Computed values

- hexagonal Hf3Rh3Ni2B (space group P-62m): DFT-HSE06 calculated band gap 0.0 eV
- orthorhombic Mg2In2I3BrCl2 (space group Fmmm): DFT-HSE06 calculated band gap 2.9 eV
- Pb7S2Se3Te2 (space group R3m): DFT-r2SCAN calculated band gap 0.8 eV
- rhombohedral Na2SrPbBr6 (space group R3): DFT-PBEsol calculated band gap 3.8 eV
- trigonal MnNi3Ga2 (space group P-3m1), +0.75% (0001) biaxial strain: HSEsol calculated band gap 0.0 eV
- tetragonal NbPt2Ni (space group I-4m2): DFT (LDA) calculated band gap 0.0 eV
- trigonal LaMnSbO6 (space group P312), -2% (10-10) biaxial strain: DFT-HSE06 calculated band gap 4.1 eV
- rhombohedral TlAsF6 (space group R-3), -1.5% (11-20) biaxial strain: GW (G₀W₀@PBEsol) calculated band gap 8.6 eV